copper(II) oxide (P63mc), substitutional Cl impurity at the O site (Cl_O), 1-in-18 replacement
functional: DFT-PBEsol
energy of substitution: 0.19 eV

Al3 N4 Y1 (P3m1), substitutional S impurity at the N site (S_N) (site 2 of 4), 1-in-16 replacement
functional: MACE-MPA-0+D3(BJ) (machine-learned potential)
energy of substitution: 1.06 eV

C2 Si1 Ti1 (R3m), substitutional B impurity at the C site (B_C) (next to 1 Si and 3 Ti), 1-in-14 replacement
functional: DFT-r2SCAN
energy of substitution: 2.64 eV

Ga1 In1 Mg1 O4 (R3m), substitutional Sb impurity at the Mg site (Sb_Mg), 1-in-4 replacement
functional: DFT (LDA)
remark: doubtful: it includes the strain energy of another functional's geometry
energy of substitution: 5.85 eV

Cd2HgZnTe4 (I-4), Ga substituting for Hg, 1 in 4
functional: PBE+D3(BJ)
energy of substitution: 0.25 eV

Ac1 Ba3 (P63/mmc), substitutional La impurity at the Ba site (La_Ba), 1-in-18 replacement
functional: DFT-r2SCAN
energy of substitution: 0.22 eV

Pd3 Si8 Ti5 (Pm), substitutional Ni impurity at the Pd site (Ni_Pd) (site 1 of 3), 1-in-6 replacement
functional: DFT-PBEsol
energy of substitution: 0.24 eV

Al1 Cu1 (R-3m), substitutional Pd impurity at the Cu site (Pd_Cu), 1-in-16 replacement
functional: PET-OMat-S (machine-learned potential)
energy of substitution: -1.22 eV

Cr1 Ta1 V4 (F-43m), substitutional Mo impurity at the Ta site (Mo_Ta), 1-in-4 replacement
functional: DFT-PBE
energy of substitution: 0.42 eV

CoNi2Al3 (P-3m1), Ga substituting for Al (next to 2 Co and 6 Ni), 1 in 18
functional: DFT-PBEsol
energy of substitution: 0.50 eV

Ba2 O6 Ru1 Ti1 (Fm-3m), substitutional Ta impurity at the Ti site (Ta_Ti), 1-in-4 replacement
functional: BLYP
remark: doubtful: it includes the strain energy of another functional's geometry
energy of substitution: -0.29 eV

ordered GaAs0.75P0.25 (P-43m), substitutional Ge impurity at the Ga site (Ge_Ga), 1-in-16 replacement
functional: DFT-PBE
remark: doubtful
energy of substitution: 1.35 eV

cubic perovskite strontium zirconium oxide, substitutional Ta impurity at the Zr site (Ta_Zr), 1-in-8 replacement
functional: DFT-PBE
remark: doubtful
energy of substitution: 2.07 eV

AlGa3Sb4 (P-43m), Zn substituting for Al, 1 in 4
functional: DFT-PBE
remark: doubtful
energy of substitution: 0.26 eV

ordered Sn0.125Si0.375Ge0.5 (Amm2), substitutional As impurity at the Ge site (As_Ge) (next to 2 Si and 2 Sn), 1-in-16 replacement
functional: DFT (LDA)
remark: doubtful: it includes the strain energy of another functional's geometry
energy of substitution: 0.34 eV

C1 Ge1 Si1 Sn1 (R3m), substitutional Bi impurity at the Sn site (Bi_Sn), 1-in-7 replacement
functional: DFT-PBEsol
energy of substitution: 1.47 eV

Ga2 In1 N3 (P3m1), substitutional Ge impurity at the In site (Ge_In), 1-in-4 replacement
functional: MACE-MPA-0 (machine-learned potential)
energy of substitution: -0.82 eV

Ba2ZrSnO6 (P4/mmm), Lu substituting for Ba, 1 in 6
functional: DFT-r2SCAN
remark: doubtful: it includes the strain energy of another functional's geometry
energy of substitution: 1.76 eV

Pd1 Th1 (Pnma), substitutional Au impurity at the Pd site (Au_Pd), 1-in-16 replacement
functional: PET-OMat-S (machine-learned potential)
energy of substitution: 0.23 eV

Mo2SeTe3 (P3m1), Sb substituting for Se, 1 in 4
functional: PET-OMat-S (machine-learned potential)
remark: doubtful: it includes the strain energy of another functional's geometry
energy of substitution: 1.46 eV

C3 Ti4 (R-3m), substitutional N impurity at the C site (N_C) (6-fold site), 1-in-12 replacement
functional: MACE-MPA-0 (machine-learned potential)
energy of substitution: -1.30 eV

pyrite FeS2 (Pa-3), Co substituting for Fe, 1 in 8
functional: RPBE
remark: doubtful: it includes the strain energy of another functional's geometry
energy of substitution: 0.39 eV

Al2 Ru1 (I4/mmm), substitutional Fe impurity at the Ru site (Fe_Ru), -0.5% biaxial strain in the (001) plane, 1/9 doping
functional: DFT-PBEsol
energy of substitution: 0.90 eV

ordered Ge0.75Si0.25 (P3m1), substitutional Al impurity at the Ge site (Al_Ge) (site 5 of 9), 1-in-27 replacement
functional: PET-MAD-S 1.6 (machine-learned potential)
energy of substitution: 0.26 eV